{"compound": "Co4Bi2O9", "space_group": "No. 55", "method": "r2SCAN+U", "shear modulus [GPa]": 53, "Young's modulus [GPa]": 136}
{"compound": "Cu2CdO4", "space_group": "P2/c", "method": "r2SCAN+rVV10", "shear modulus [GPa]": 27, "Young's modulus [GPa]": 73}